First-principles data

Crystal & Space group & Case & Method & Remark & Result & experimental value \\
\hline
magnesium indium telluride & I-4 & silver in an interstitial position & r2SCAN+rVV10 & - & volume that one added Ag atom takes up 27.7 Å³; change of the cell's net moment with one Ag atom added 0.00 μB & - \\
Zr2Sc3KN6 & P-3m1 & - & r²SCAN & - & net moment 0.00 μB/atom & - \\
La3TaO7 & Pnma & - & r²SCAN & - & hole self-trapping energy 0.64 eV; depth of the self-trapped hole's level 1.97 eV & - \\
NiCr3Ru4B8O24 & P-1 & - & r²SCAN & the magnetic order is undecided & largest atomic moment 2.44 μB; magnetisation 0.00 T; size of the spin polarisation at Fermi level 100 %; lead of parallel spins over the best other order -14 meV per magnetic atom & - \\
LiSr2AlSb2Se & P2/m & neutral Se vacancy, Se-rich & r²SCAN & - & defect formation energy 5.11 eV & - \\
Mn3Ge5 & P-4n2 & - & r²SCAN & - & bulk modulus 69 GPa & - \\
(114) MnKTe2 surface & I-4m2 & - & r²SCAN & - & surface energy 0.13 J/m2 & - \\
SnSi2P3 & P4/m & - & r²SCAN & - & energy of formation -0.08 eV/atom & - \\
RhAlO3 & R3c & - & r²SCAN & - & net moment 0.00 μB/atom & - \\
Hf3S4 & P6_3/mmc & - & r²SCAN & - & volume 19.5 Å³/atom & - \\
MoHfO5 & Pnma & - & r²SCAN & - & energy of formation -2.73 eV/atom & - \\
corundum-type diindium trioxide & - & - & HSE06 & - & calculated band gap 2.80 eV & optical gap 3.7 eV (corundum (α)) \\
(01-2) V5CrF24 surface & P-1 & - & r2SCAN+rVV10 & - & semilocal electron affinity 8.03 eV; semilocal ionisation energy 8.51 eV & - \\
NiTaAg2Se4 & P-42m & - & r²SCAN & - & energy of formation -0.49 eV/atom & - \\
(110) CdMgSi2P4 surface & Pc & - & r2SCAN+rVV10 & may be polar & surface energy 0.99 J/m2 & - \\
Mo3Mg9O16 & P2 & - & r2SCAN+U & - & density 4.06 g/cm³; energy above competing phases 54 meV/atom & - \\